Pb4SnS5 (C2/m), (010) surface, 4.1 Å film
functional: r²SCAN
surface energy σ: 0.18 J/m2